DFT results

vacuum-separated ZrO2 (111) slab containing 4 cation planes and constructed from the non-centrosymmetric orthorhombic structure (space group Pca2_1), polar axis c, with 1 × (F⁻ added on the positive face and O replaced by F on the negative face) per 46 Å² cell by one-shot HSE06 on r²SCAN+rVV10 orbitals and geometries (remark: not checked against measurements; the k-mesh can miss a band edge) -> electron affinity (from the bulk band edge, polarization's positive face) 2.69 eV, electron affinity (from the bulk band edge, polarization's negative face) 2.38 eV